{"compound": "Sr2InSbO6", "space_group": "P21/c", "method": "an optimally tuned hybrid (PBE-based)", "tuned short-range Hartree–Fock exchange fraction [%]": 25.1, "second central moment of the Wannier function used in the tuning procedure [Å²]": 1.08}
{"compound": "Cs2PtAs2", "space_group": "Cmcm", "method": "r2SCAN", "cell volume per atom [Å3/atom]": 33.0}